monoclinic HfGeF8 (C2/c); r2SCAN+rVV10; formation energy -3.31 eV per atom
trigonal BaNi2Cl6 (P-31m); r2SCAN+U; formation energy -1.62 eV per atom
orthorhombic Ba2CuO3 (Immm); HSE06; formation energy -2.01 eV per atom
monoclinic Cu2RuTe3 (Cm); r2SCAN+rVV10; formation energy -0.19 eV per atom
monoclinic KOsBeH7 (P2_1); r2SCAN; formation energy -0.25 eV per atom
orthorhombic CuSc2TaN4 (Pbcn); r2SCAN; formation energy -1.48 eV per atom
SrV3In5 (P4/nmm); r2SCAN; formation energy -0.10 eV per atom
tetragonal Ti3Os2O10 (P4_2/mnm); r2SCAN+U; formation energy -2.41 eV per atom
orthorhombic Bi2CuAlS5 (Cmc2_1); r2SCAN+rVV10; formation energy -0.61 eV per atom
tetragonal ScB4 (P4/mbm); r2SCAN; formation energy -0.53 eV per atom
cubic TiCo2Zn (Fm-3m); r2SCAN; formation energy -0.29 eV per atom
Li3MgNi3RuO8 (P2); r2SCAN+U; formation energy -1.77 eV per atom
hexagonal BaNiFe10TcO19 (P6_3mc); r2SCAN; formation energy -1.77 eV per atom
triclinic Au5BO4 (P1); r2SCAN; formation energy -0.62 eV per atom
monoclinic Li2MnSiO4(O2) (P2_1/m); r2SCAN; formation energy -2.16 eV per atom
cubic Fe2RhGe (F-43m); r2SCAN; formation energy -0.22 eV per atom
tetragonal ordered Co3Ge0.5Si0.5 (P4/mmm); r2SCAN; formation energy -0.13 eV per atom
K2SnSi3O9 (R3); r2SCAN; formation energy -2.69 eV per atom
spinel MnO2; HSE06; formation energy -1.57 eV per atom [lab value: MnO2 (Braunstein): formation enthalpy -520 kJ/mol, or -1.8 eV/atom (298 K)]
monoclinic SrV3NSe4 (P2/m); r2SCAN; formation energy -1.26 eV per atom
monoclinic Er(OH)Se (P2_1/m); r2SCAN+rVV10; formation energy -2.16 eV per atom
orthorhombic BaPoO3 (Imma); r2SCANh; formation energy -1.93 eV per atom
monoclinic MnSiO3 (C2/c); r2SCAN+U; formation energy -2.71 eV per atom [lab value: MnSiO3 (P-1): formation enthalpy -315.7 kcal/mol (298 K, crystalline)]
cubic Mn7Rh8Sb (Pm-3m); r2SCAN+rVV10; formation energy -0.48 eV per atom